Calculated properties

crystal	system	theory	remark	segregation energy from interstitial solution in bulk copper (negative when the solute is bound) [eV]
O at the Σ11 (113)[1-10] symmetric tilt grain boundary in fcc Cu	most stable interstitial site, one solute atom per 0.85 nm²	r2SCAN	this method missed its lab check	-0.69